First-principles data

r2SCAN predicts that a (001) film of BaIrAs2 (about 11 Å thick (on the ordered crystal's own axes), with Ni for the outermost Ir) has an electron work function of 3.28 eV.

HSE06 gives a (110) slab of Au-Sn compound Au2Sn (space group I4/mmm) (13.1 Å film) (remark: doubtful: it includes the strain energy of another functional's geometry) a surface energy per unit area of 0.40 J/m^2.

SevenNet-l3i5 (machine-learned potential) gives the V-Mo compound V4Mo5 (space group C2/m) a ΔE_f of -0.09 eV/atom.

TM predicts that Ti5CN4 (space group I4/mmm) (remark: doubtful: it includes the strain energy of another functional's geometry) has a ΔE_f of -1.68 eV/atom.

PBEsol gives a neutral Al vacancy (V_Al) (next to 10 Al and 1 Mn) in Mn-Co-Al compound MnCoAl12 (space group Amm2) (42-atom cell) a density of states within about 0.4 eV of the Fermi energy of 0.332 states/eV per atom.

r2SCAN+SOC predicts that the (0001) surface of Hf3ZrIn3 (space group P63/m) (12.5 Å film) has an electron work function of 4.19 eV.

PBEsol gives the (11-20) surface of KTe (space group P63/mmc) (8.3 Å film) a CBM depth below vacuum of 3.05 eV.

When ZnSiP2 (I-42d) is measured, the electron mass is 0.4 m_e (single crystal). r2SCAN gives ZnSiP2 (space group Fdd2) an electron effective mass m* of 0.35 mₑ.

r2SCAN+SOC gives a neutral Pt vacancy (V_Pt) (site 4 of 4) in Sc-Pt-Sn compound ScPt9Sn2 (space group P4/mmm) (24-atom cell, from the pure elements) (remark: doubtful: it includes the strain energy of another functional's geometry) a ΔE_f of 1.24 eV.

LDA predicts that Sc2BiSbO8 (space group Cmmm) has a m_h* (harmonic average over directions) of 1.629 mₑ.

HSE06 gives a neutral La antisite on the Zn site (La_Zn) (site 2 of 3) in Mg-La-Pt-Zn compound MgLa2Pt3Zn4 (space group P-4m2) (30-atom cell) a density of states within about 0.4 eV of the Fermi energy of 0.462 states/eV per atom.

PET-OMat-S (machine-learned potential) predicts that the (001) surface of VW2 (space group I4/mmm) (13.9 Å film) has a surface energy per unit area of 3.92 J/m^2.